Computed values

compound	symmetry	case	theory	remark	average electron effective mass [m_0]
orthorhombic Ga₂B₂N₃As	Pmm2, orthorhombic	-	rev-vdW-DF2	-	0.55
monoclinic ordered Ga₀.₅Al₀.₅P	Cm, monoclinic	-1.2% [010] uniaxial strain	r2SCAN	doubtful: the k-points may have missed a band edge, or a crossing of bands	0.35
rhombohedral Mg₂LaTaO₆	R-3, rhombohedral	(0001) plane strained biaxially by +2%	revPBE	-	1.00
orthorhombic ordered Ge₀.₃Si₀.₇	Imm2, orthorhombic	-	revTPSS	-	0.24
trigonal ordered In₀.₂₅Ga₀.₇₅S	P3m1, trigonal	-	LDA	-	0.16
Zn2InSc3O8	R-3m	-	r2SCAN	-	0.36
monoclinic Sc₂GeSiO₇	Cm, monoclinic	-	LDA	-	2.13
tetragonal K₂CdF₂Cl₂	P4/mmm, tetragonal	-	rev-vdW-DF2	-	0.47
SnGe2SiO8	C2/m	-	PBEsol+D3	-	0.25
orthorhombic hafnium germanate (HfGeO₄)	Cmmm, orthorhombic	-	LDA	-	0.34
cubic ordered Sr₀.₅Ca₀.₅ZrO₃	Fm-3m, cubic	-	r2SCAN	-	0.52
monoclinic ordered Si₀.₅Ge₂.₅N₄	Pm, monoclinic	(010) plane strained biaxially by -0.75%	BLYP	-	0.31
CsZnCl3	R-3m	-	PBEsol	-	0.45
rhombohedral PbGeSeTe	R3m, rhombohedral	-	SCAN	-	0.15
orthorhombic silicon(IV) selenide	-	(100) in-plane biaxial strain of +3%, no out-of-plane cell relaxation	r²SCAN+D3(BJ)	-	0.75
tetragonal KLi₂AuO₂	I4mm, tetragonal	-	PBEsol+D3(BJ)	-	1.15
orthorhombic CsInCl₂	Cmcm, orthorhombic	keeping the CsNaCl₂ lattice	r2SCAN	-	0.70
rhombohedral NaBiPI	R3m, rhombohedral	-	LDA	doubtful	0.30
orthorhombic Pb₂SbNbO₆	Amm2, orthorhombic	(001) plane strained biaxially by +1.2%	PBEsol	-	0.61
CdGa2O4	R3m	-	PBEsol	-	0.21
monoclinic AlInGa₄P₄As₂	Cm, monoclinic	(100) plane strained biaxially by -1%	PBEsol	doubtful	0.28
orthorhombic PbCd₂SSe₂	Imm2, orthorhombic	-	WC	-	0.37
HfSiC2	P3m1	+1.5% biaxial strain in the (0001) plane	WC	-	0.58
rhombohedral LuAl₃O₆	R3, rhombohedral	(11-20) plane strained biaxially by +2.25%	PBE	-	0.35